DFT results

With r2SCAN, we obtain for NiPt2Zn3 [P4/mmm] a bulk resistivity times mean free path along the axis where the product is largest of 12.7 ×10⁻¹⁶ Ω m².
With r2SCAN, we obtain for Sc6Ga2Al [Immm, #71] a bulk resistivity times mean free path along the axis where the product is largest of 83.9 ×10⁻¹⁶ Ω m².